Simulation summary

Crystal, Space group, Method, Distance to the next valence band [eV]
AgAuSe4, #13, r²SCAN, 0.00
Cu3RbS5Y2, #63, r²SCAN, 0.00
AgBaLaO3, #11, r²SCAN, 0.00
C8H11N4NaO8, #2, r2SCAN+rVV10, 0.07
Br3Cl4Nb3S, #156, r2SCAN+rVV10, 0.00
(H3O)Br·H2O, P21/c, r2SCAN+rVV10, 0.00
CaLaNS, #160, r²SCAN, 0.00
La2GeBr2, P-3m1, r2SCAN+rVV10, 0.00
calcium oxide (CaO), -, r²SCAN, 0.00
Nb3O24Y11, #1, r²SCAN, 0.03
AgCl7Rb2, #12, r2SCAN+rVV10, 0.06
CrNa4O5, #79, r²SCAN, 0.72